Calculated properties

Task: estimate the r2SCAN result for barium aluminum pentafluoride (BaAlF5) [C2/c].
Answer: electron mass (at 18° from [10−1]) 0.76 m_e, electron mass (at 18° from [101]) 0.99 m_e and electron mass (along b) 1.1 m_e